| Compound | Space group | System | expt. | Method | Remark | Result |
|---|---|---|---|---|---|---|
| W2NiAl3 | R-3m | - | - | DFT-r2SCAN | - | theoretical density 10.32 g/cm^3; mean nearest-neighbor separation 2.499 Å; lattice parameter a 4.992 Å; cell parameter along the c axis 11.35 Å; average distance from the Ni site to its 6 nearest neighbors 2.378 Å |
| L12 Ni3Fe | Pm-3m | +1.5% biaxial strain in the (111) plane | unstrained Ni3Fe (Pm-3m): ordered moment = 3 μB (for Fe, ordered alloy, approximate value, neutron scattering) | PBEsol+SOC | - | density of states within about 0.2 eV of the Fermi energy 0.772 states/eV per atom; highest spin magnetic moment among all atomic sites 2.883 Bohr magnetons; highest atom-resolved orbital moment mL in absolute value 0.058 Bohr magnetons |
| PbHg3SSe3 | P3m1 | - | - | DFT-PBEsol | - | ΔEf -0.2 eV/atom |
| WAu8 | I4/mmm | - | - | MACE-MPA-0 (machine-learned potential) | doubtful: it relaxed to a cell whose proportions differ from the given one's by over 8% | polycrystalline shear modulus in the Voigt-Reuss-Hill approximation 27.04 GPa; polycrystalline Young's modulus (Hill) 76.27 GPa; elastic stiffness constant C11 169.6 GPa; elastic stiffness constant C12 122.1 GPa; elastic stiffness constant C13 131.2 GPa; elastic stiffness constant C33 166.0 GPa |
| Zr3Ti3Sn2Ge | P-62m | - | - | optB88-vdW | doubtful: it includes the strain energy of another functional's geometry | ΔEf -0.5 eV/atom |
| ordered In0.25Al0.75P | P-4m2 | - | - | r2SCAN+rVV10 | - | mh* (harmonic average over directions) 0.339 m_e |
| PtAu4Mg4 | I4/mmm | - | - | EAM (force field) | doubtful: it relaxed to a cell whose proportions differ from the given one's by over 8% | polycrystalline shear modulus in the Voigt-Reuss-Hill approximation 19.14 GPa; polycrystalline Young's modulus (Hill) 53.53 GPa; elastic stiffness constant C11 119.0 GPa; elastic stiffness constant C12 56.28 GPa; elastic stiffness constant C13 83.35 GPa; elastic stiffness constant C33 113.5 GPa |
| GeAsS3 | C2/m | - | - | GW (G0W0 from PBE) | doubtful | absorption index k at 589 nm 0.000 |